At the rev-vdW-DF2 level, Al(CH3CH(CH2)CH3)(Cp)* → Al(Cp)* + CH3CH(CH2)CH3* on Al/Sc-terminated Al3Sc(111) shows an Al-C bond length in the transition state (breaking bond) of 2.44 Å, a ν_imag of the transition state (magnitude, slab frozen) of 107 cm-1, a net Bader charge of the adsorbate at the transition state of -0.80 e and a ZPE difference between transition state and initial state of -0.01 eV.
At the rev-vdW-DF2 level, the reaction AlCpCl2* → AlCl2* + (Cp)* on Al-terminated θ-CuAl2(001) shows an Al-C bond length in the transition state (breaking bond) of 3.22 Å, a ν_imag of the transition state (magnitude, slab frozen) of 53 cm-1, a net Bader charge of the adsorbate at the transition state of -2.58 e and a ZPE difference between transition state and initial state of -0.05 eV.
At the rev-vdW-DF2 level, the reaction AlH(CH3)2* → AlH(CH3)* + CH3* on Al/Ni-terminated NiAl(110) precovered with 8.5 CO per nm² (0.94 nm² cell) shows an Al-C bond length in the transition state (breaking bond) of 2.42 Å, a ν_imag of the transition state (magnitude, slab frozen) of 96 cm-1, a net Bader charge of the adsorbate at the transition state of 0.15 e and a ZPE difference between transition state and initial state of 0.00 eV.